Computed values

crystal, symmetry, functional, result
monoclinic Y2TcO5 (yttrium technetium oxide), "C2/m, monoclinic", r²SCAN, magnetic moment per atom 0.00 μB per atom
hexagonal TiBeC (titanium beryllium carbide), "P63/mmc, hexagonal", r²SCAN, enthalpy of formation -0.63 eV atom⁻¹